We ran mBEEF on a tungsten-on-niobium substitution in Nb₂Ni₉Cu (P4/mmm) (on 1 of 8 sublattice sites) (remark: doubtful: it includes the strain energy of another functional's geometry) and found that its substitution energy is 0.9 eV.
When a sodium-on-lithium substitution in Rb₂LiCdF₆ (Fm-3m) (on 1 of 4 sublattice sites) is calculated with MACE-MPA-0 (machine-learned potential), the substitution energy is 0.3 eV.
We ran PET-OMat-S (machine-learned potential) on a hafnium-on-titanium substitution in Ti₈Co₂PdSb₄ (C2) (on 1 of 16 sublattice sites) and found that its substitution energy is 0.2 eV.
We ran r²SCAN on an indium-on-magnesium substitution in MgBeSn₂P₄ (I-4) (on 1 of 4 sublattice sites) (remark: doubtful) and found that its substitution energy is 1.4 eV.
When Co substituting for Ti in rutile TiO2 (P42/mnm) (1 in 16) is calculated with PBEsol (remark: doubtful), the substitution energy is 7.2 eV.
When a cadmium-on-zinc substitution in ZnAl₃ (C2/m) (on 1 of 9 sublattice sites) is calculated with PBEsol, the substitution energy is 0.3 eV.
We ran HSE06+D3(BJ) on Ge substituting for Ga (site 2 of 2) in InGaSe2 (Pmm2) (1 in 8) (remark: doubtful: it includes the strain energy of another functional's geometry) and found that its substitution energy is 1.8 eV.
We ran r²SCAN on a phosphorus-on-selenium substitution in CdZn₂SSe₂ (I-4m2) (on 1 of 10 sublattice sites) and found that its substitution energy is 2.1 eV.
We ran HSE06 on As substituting for Ge (4-fold site) in Ca2Pd4SnGe3 (P-4m2) (1 in 12) and found that its substitution energy is -0.2 eV.
We ran HSE06 on a gallium-on-silicon substitution (next to 4 Mn and 1 Si) in MnFeSi₄ (P4/mmm) (on 1 of 36 sublattice sites) (remark: doubtful: it includes the strain energy of another functional's geometry) and found that its substitution energy is -0.2 eV.
We ran PBEsol on an antimony-on-bismuth substitution (next to 6 Hf) in Hf₃TiBi₂P₂ (P3m1) (on 1 of 8 sublattice sites) and found that its substitution energy is -0.7 eV.
When a europium-on-calcium substitution in CaLaAuCu (F-43m) (on 1 of 8 sublattice sites) is calculated with r²SCAN, the substitution energy is 0.0 eV.